| Formula | Space group | System | Theory | Remark | Result | experiment |
|---|---|---|---|---|---|---|
| Ga4Al2P3As3 | Pm | neutral Ga_As defect (site 2 of 3), 24-atom supercell | DFT (LDA) | - | calculated ε(lowest unoccupied) − ε(highest occupied) 0.000 eV | - |
| Ta-Ru compound Ta2Ru | I4/mmm | (001) facet, 14.5 Å thin film | r²SCAN+SOC | - | density of electronic states g(E) within roughly 0.2 eV on either side of the Fermi level 1.112 states/eV per atom | - |
| Cd3ZnSe3Te | Cm | (010) facet, 4.3 Å thin film | HISS | - | VBM depth below vacuum 6.7 eV | - |
| Pd-Au-Ag compound Pd2Au5Ag2 | - | thin (001)-oriented layer, slab thickness of about 8 Å, indexed in the ordered cell, Au atoms nearest the surface replaced with Hg | DFT-HSE06 | - | density of electronic states g(E) within roughly 0.2 eV on either side of the Fermi level 0.244 states/eV per atom | - |
| InGa2B2P5 | R3m | As_P defect (site 5 of 5), site fraction 1/15 | DFT-HSE06 | doubtful: it includes the strain energy of another functional's geometry | ΔE_sub 0.6 eV | - |
| potassium manganese selenide K2MnSe2 | Ibam | neutral V_K defect, 30-atom supercell | DFT-r2SCAN | not the ground state | total spin moment per cell 29 Bohr magnetons; largest single-site spin moment (m_max) 4.393 Bohr magnetons | - |
| Ti-V-Ir compound TiV2Ir | F-43m | - | TM | - | density of electronic states g(E) within roughly 0.2 eV on either side of the Fermi level 0.772 states/eV per atom; average electron speed at the Fermi level 3.569 10⁵ m/s | - |
| Ba2CdSb2 | Cmc21 | (100) surface, 9.7 Å film | DFT-PBEsol | - | VBM depth below vacuum 3.6 eV | - |
| ordered Sr0.5Ca0.5N2 | C2 | - | PET-MAD-S 1.6 (machine-learned potential) | - | bulk modulus B 60 GPa | - |
| ZrHf2SeS5 | Cm | - | HSE06+D3(BJ) | doubtful: it includes the strain energy of another functional's geometry | mixing energy relative to ZrHf2Se6 and ZrHf2S6 in the P-31m structure 2.001 meV per atom | - |
| ZrSe2Br2 | P-1 | sheet, 1 layer | rVV10 | - | cleaving energy 0.3 J/m² | - |
| cesium beryllium bromide CsBeBr3 | R3m | Cl_Br defect, site fraction 1/27 | r²SCAN+D3(BJ)-ATM | - | ΔE_sub -0.5 eV | - |
| Al6P3As2Sb | Cm | neutral Sb_Al defect (site 2 of 6), 72-atom supercell, elemental reference states | r²SCAN+SOC | doubtful: it includes the strain energy of another functional's geometry | E_f 3.0 eV | - |
| V2Si2O7 | Fd-3m | S_O defect (next to 4 V), site fraction 1/28 | r²SCAN+rVV10 | doubtful: it includes the strain energy of another functional's geometry | ΔE_sub 5.7 eV | - |
| Pt-In-Ga compound Pt3In8Ga | Pm-3m | neutral Ga_Pt defect, 24-atom supercell, elemental reference states | optB88-vdW | doubtful: it includes the strain energy of another functional's geometry | E_f 1.7 eV | - |
| chalcopyrite magnesium silicon arsenide | - | Sn_As defect, Sn doping level: 5% | DFT-PBEsol | - | total spin moment per cell 1 Bohr magnetons; largest single-site spin moment (m_max) 0.176 Bohr magnetons | - |
| Ti3Sn | Pm-3m | Lu substituting for Sn, 1 in 8 | DFT-HSE06 | - | ΔE_sub 2.6 eV | - |
| Sc6ON4 | C2/m | - | SevenNet-l3i5 (machine-learned potential) | - | polycrystalline transverse sound velocity 4.844 km/s; Debye characteristic temperature from elastic data 686.8 K | - |
| Pt-Ag-Au compound Pt9Ag2Au4 | P-1 | - | DFT-PBEsol | - | E_f 0.0 eV atom⁻¹ | - |
| HfNb2Ga2 | P4/mbm | (100) surface, 17.5 Å film | DFT-r2SCAN | - | mean nearest-neighbour distance 2.624 angstrom; slab thickness between the outermost nuclei 16.14 angstrom; shortest interatomic distance 2.479 angstrom | - |
| Ti4Si2CN | P-3m1 | Ge_Si defect, site fraction 1/8 | r²SCAN+D3(BJ) | - | density of electronic states g(E) within roughly 0.4 eV on either side of the Fermi level 0.390 states/eV per atom | - |
| copper vanadium sulfide Cu2VS4 | P-42m | 2D form, N = 2 layers | DFT (LDA) | - | vacuum work function 6.0 eV | - |
| gamma-lithium thiophosphate | - | Br_S defect (site 2 of 3), site fraction 1/16 | evGW@r²SCAN | - | calculated largest spacing between adjacent energy levels near the Fermi level 2.922 eV; calculated ε(lowest unoccupied) − ε(highest occupied) 2.922 eV | - |
| Ca3Zn2Ga9 | C2/m | - | SCAN+rVV10 | - | density of electronic states g(E) within roughly 0.4 eV on either side of the Fermi level 0.319 states/eV per atom | - |
| Mn3Fe4 | I4mm | (100) surface, 3.7 Å film | DFT-PBEsol | doubtful | vacuum work function 4.2 eV | - |
| CsRbSb2S4 | C2 | (100) facet, 19.7 Å thin film | DFT-r2SCAN | - | VBM depth below vacuum 4.6 eV | - |
| scandium indium hafnium nitride ScIn2Hf4N7 | C2/m | - | DFT-r2SCAN | - | density of electronic states g(E) within roughly 0.4 eV on either side of the Fermi level 0.160 states/eV per atom | - |
| Cd5ZnS2Te4 | Pm | neutral Zn_i defect, 24-atom supercell | HISS | - | calculated largest spacing between adjacent energy levels near the Fermi level 0.845 eV | - |
| half-Heusler TiPtGe | - | - | DFT-HSE06 | - | calculated largest spacing between adjacent energy levels near the Fermi level 1.639 eV; calculated ε(lowest unoccupied) − ε(highest occupied) 1.639 eV | - |
| indium sulfide | P-1 | P_S defect (site 1 of 3), site fraction 1/18 | DFT-r2SCAN | - | calculated largest spacing between adjacent energy levels near the Fermi level 0.970 eV; calculated ε(lowest unoccupied) − ε(highest occupied) 0.094 eV | undoped In2S3 (β, I41/amd): band gap 2.1 eV (indirect) |
| Ru-Cu-Al compound RuCu2Al6 | P-3m1 | (10-11) facet, 9.9 Å thin film | DFT (LDA) | - | vacuum work function 4.3 eV | - |
| Mn-Fe compound Mn2Fe | C2/m | (100) facet, 8.6 Å thin film | DFT-PBEsol | doubtful | surface energy 3.7 J/m² | - |